First-principles data

| Formula | Space group | System | Functional | Remark | Energy relative to the P-3m1 ordering [meV/atom] |
|---|---|---|---|---|---|
| LiScTe2 | Pmma | - | PET-MAD-S 1.6 (machine-learned potential) | - | 64.14 |
| trigonal AlGaN2 | P3m1 | - | r2SCAN meta-GGA | - | 2.936 |
| ZrSi3S8 | C2/m | - | HSE06+D3(BJ) | doubtful: it includes the strain energy of another functional's geometry | 0.742 |
| monoclinic Zr3TaC2 | Pm | - | OFR2 | doubtful: the cells may differ in a second way, such as a distortion that only some of them made, so their differences needn't come from the stated change | 0.269 |
| trigonal ZrTaCSn | P3m1 | P3m1 order with 17% unlike pairs | BLYP | doubtful: it includes the strain energy of another functional's geometry | 9.020 |